DFT results

We ran r2SCAN on the (10-11) surface plane of Zr3Co3GaGe2 (P-62m, #189) and found that its WF is 3.57 eV.
We ran r2SCAN on the (100) surface of LiTaNb2N4 (Pnn2) and found that its WF is 3.52 eV.
We ran r2SCAN on the (109) surface of Nb4V3Mn11 (P4/mmm) and found that its WF is 4.47 eV.
When the (041) surface of Th2Mn2In (Cmmm) is calculated with r2SCAN, the WF is 3.45 eV.